First-principles data

At the harmonic transition-state theory on optB88-vdW//rev-vdW-DF2 level, the reaction cyclo[CCCCHCH]* → CCHCHCC* on Al-terminated D023-ZrAl3(110) (remark: the same calculation in rev-vdW-DF2 missed its lab check on barriers) shows a log10 of the forward rate constant in s⁻¹ (200 °C) of 4.4, a log10 of the forward rate constant in s⁻¹ (300 °C) of 5.9, a log10 of the forward rate constant in s⁻¹ (400 °C) of 7.0 and a log10 of the backward rate constant in s⁻¹ (300 °C) of 6.6.
At the LAK on r2SCAN geometries level, the P63mc phase of AlN incorporating 1.3×10²¹ Te atoms per cm³ in place of 2.78% of its N atoms (periodic array of neutral dopants, undoped r2SCAN lattice, site symmetry m, no SOC) (remark: not checked against measurements; the valence band edge is ill-defined) shows a calculated mean energy of the second-lowest majority-spin impurity band in the gap (above the valence band edge) of 3.78 eV, a calculated bottom of the second-lowest majority-spin impurity band in the gap (above the valence band edge) of 3.64 eV, a calculated top of the second-lowest majority-spin impurity band in the gap (above the valence band edge) of 3.85 eV, a filling of the second-lowest majority-spin impurity band in the gap of 100 %, a share on Te of the second-lowest majority-spin impurity band in the gap of 1 % and a share on Te's neighbors of the second-lowest majority-spin impurity band in the gap of 24 %.